DFT results

We ran r2SCAN on a Cr_{Mn} center in beta-Mn3Al9Si (1-in-6 replacement) (remark: doubtful: the moment doesn't fit the electron count, so bands are partly filled on this k-mesh) and found that its net spin moment of the cell is 9.593 μB and its largest spin moment on one atom is 2.023 μB.